fcc Cu, +1.6% biaxial strain in the (001) plane, other dimensions held by GFN1-xTB (tight binding) → total energy per atom referenced to zero strain 3.256 meV/atom, half-trace of the in-plane stress tensor (compression negative) 2.201 GPa
TaWC2 (R-3m), +3.6% uniaxial strain along [0001] by PET-OMat-S (machine-learned potential) → total energy per atom referenced to zero strain 15.92 meV/atom, uniaxial normal stress (compression negative) 12.68 GPa